Simulation summary

copper tin chloride Cu2SnCl6 (No. 146), lead substituting for copper (site 2 of 2), 1 out of 8 by r²SCAN+rVV10 => total magnetic moment per cell 1 μ_B, largest on-site spin moment 0.209 μ_B
Li2TeI6, antimony substituting for tellurium in a sheet, 1 out of 7 by TASK => total magnetic moment per cell 1 μ_B, largest on-site spin moment 0.146 μ_B
copper mercury aluminum sulfide CuHg2AlS4 (No. 82), gold substituting for mercury (site 2 of 2), 1 out of 10 by HLE16 => total magnetic moment per cell 1 μ_B, largest on-site spin moment 0.134 μ_B
strontium nitride SrN6 (No. 70), sulfur substituting for nitrogen (3-fold site), 1 out of 36 by WC => total magnetic moment per cell 1 μ_B, largest on-site spin moment 0.145 μ_B
delafossite InCuO2, gold substituting for indium, 1 out of 7 by r²SCAN => total magnetic moment per cell 2 μ_B, largest on-site spin moment 0.732 μ_B
tetragonal TiSrO3 (No. 140), neutral hydrogen interstitial defect, 40-atom supercell by DD-r²SCANH (remark: doubtful) => total magnetic moment per cell 0.000 μ_B, largest on-site spin moment 0.056 μ_B
Ba3SrNb2O9 (P-3m1), Hf substituting for Nb, 1 in 4 by r²SCAN => total magnetic moment per cell 1 μ_B, largest on-site spin moment 0.298 μ_B
beryllium cadmium zinc telluride Be4CdZn3Te8 (No. 156), neutral beryllium-site vacancy (site 1 of 4), 48-atom supercell by r²SCAN+rVV10 (remark: doubtful: the moment doesn't fit the electron count, so bands are partly filled on this k-mesh) => total magnetic moment per cell 1.167 μ_B, largest on-site spin moment 0.138 μ_B
PbC2N2S2 (No. 15), neutral nitrogen antisite on the sulfur site, 28-atom supercell by LDA => total magnetic moment per cell 1 μ_B, largest on-site spin moment 0.487 μ_B
Al5In2P3Sb4 (No. 8), neutral aluminum antisite on the phosphorus site (next to 1 Al and 3 In), 42-atom supercell by r²SCAN (remark: doubtful: the moment doesn't fit the electron count, so bands are partly filled on this k-mesh) => total magnetic moment per cell 0.889 μ_B, largest on-site spin moment 0.146 μ_B
KSrBrI2 (Cmcm), S substituting for Br, 25% S by PBEsol+D3(BJ) => total magnetic moment per cell 1 μ_B, largest on-site spin moment 0.412 μ_B
yttrium iron zinc carbide Y2FeZnC (No. 123), neutral yttrium antisite on the zinc site, 30-atom supercell by PBEsol (remark: doubtful) => total magnetic moment per cell 0.296 μ_B